Simulation summary

Within PBEsol on HSE06 geometries, interstitial H (charge +1; 1.3 Å into the Si from the interface; nearest its centre are H at 0.0 Å, Si at 1.6 Å and Si at 1.6 Å) in a stack of SiO2/Si(110) stack (remark: atoms' shifts narrowly missed their lab check; one small model of the interface) is found to have a defect-induced Si 2p XPS binding energy shift in the initial-state approximation, averaged over 2 atoms located 1.6 Å from the center of the defect of 1.15 eV, an initial-state ΔBE(O 1s) due to the defect (single atom, lower ΔBE of 2 site types 2.5 Å from defect center) of 0.78 eV, a defect-induced O 1s XPS binding energy shift in the initial-state approximation for the one atom of the higher-valued of 2 types located 2.5 Å from the center of the defect of 0.87 eV, a Si 2p ΔBE due to the defect (initial state, single atom, r = 2.7 Å from the defect centre) of 0.46 eV, a Si 2p ΔBE due to the defect (initial state, single atom, r = 2.8 Å from the defect centre) of 0.49 eV and a Si 2p ΔBE due to the defect (initial state, single atom, r = 3.2 Å from the defect centre) of 0.44 eV.